Computed values

With DFT-LDA, we obtain for the neutral point defect Se_i in rhombohedral ordered HgSe0.5Te0.5 in R3m (32-atom cell) a calculated electronic gap between occupied and empty levels of 0.038 eV.

Calculations on the neutral point defect Te_Ge (site 2 of 3) in monoclinic ordered Sn0.25Ge0.75Te in Pm (32-atom cell) with r²SCAN+SOC yield a calculated electronic gap between occupied and empty levels of 0.000 eV.

With PBE0, we obtain for the neutral point defect V_O (next to 2 Ti) in tetragonal ordered PbZr0.5Ti0.5O3 in P4mm (30-atom cell) a calculated electronic gap between occupied and empty levels of 1.904 eV.

Calculations on the neutral point defect V_Si (site 1 of 2) in orthorhombic ordered Sn0.25Si0.25Ge0.5 in C222 (24-atom cell) with HSE06 hybrid DFT yield a calculated electronic gap between occupied and empty levels of 0.000 eV.

With optPBE-vdW, we obtain for the point defect P_Si in trigonal SiSb4Te7 in P-3m1 (1 in 4) a calculated electronic gap between occupied and empty levels of 0.000 eV.

With rSCAN, we obtain for a neutral As-on-Ru antisite (next to 2 As and 4 P) in RuAsP in P2/m (24-atom cell) a calculated electronic gap between occupied and empty levels of 0.000 eV.

Calculations on the point defect Cl_S (site 2 of 10) in trigonal Hf2Zr2VS10 in P3m1 (1 in 30) with r²SCAN+D3(BJ) (remark: doubtful: the moment doesn't fit the electron count, so bands are partly filled on this k-mesh) yield a calculated electronic gap between occupied and empty levels of 0.000 eV.

Calculations on the point defect P_Se (site 3 of 7) in rhombohedral Mg2Cd4HgSe7 in R3m (1 in 28) with HSE06 hybrid DFT yield a calculated electronic gap between occupied and empty levels of 0.000 eV.

Calculations on Bi6Sb6O6AsS11 in Cmm2 with PBEsol+D3(BJ) yield a calculated electronic gap between occupied and empty levels of 0.000 eV.

Calculations on the neutral point defect V_Ga (site 2 of 2) in rhombohedral Ga2Al5Sb7 in R3m (42-atom cell) with HSE06 hybrid DFT yield a calculated electronic gap between occupied and empty levels of 0.000 eV.

Calculations on the neutral point defect V_Sb in monoclinic ScSbO4 in P21/c (24-atom cell) with GGA-PBEsol yield a calculated electronic gap between occupied and empty levels of 0.000 eV.

With GGA-PBEsol, we obtain for Zn substituting for Hg in Cd5HgSeTe5 in P3m1 (1 in 4) a calculated electronic gap between occupied and empty levels of 0.197 eV.

Calculations on the neutral point defect Au_i in tetragonal Cs2AuBr7 in I4/mmm (30-atom cell) with r²SCAN+rVV10 yield a calculated electronic gap between occupied and empty levels of 0.000 eV.

With r2SCAN meta-GGA, we obtain for the point defect Nb_V (site 1 of 2) in monoclinic Zn2V3O8 in C2/m (1 in 6) a calculated electronic gap between occupied and empty levels of 0.312 eV.

With GGA-PBEsol, we obtain for hexagonal YZn3P3 in P63/mmc a calculated electronic gap between occupied and empty levels of 0.109 eV.

With HSE06 hybrid DFT, we obtain for the neutral point defect Ge_Si (next to 2 Ge and 2 Si) in rhombohedral ordered Si0.5Ge0.5 in R3 (32-atom cell) a calculated electronic gap between occupied and empty levels of 0.067 eV.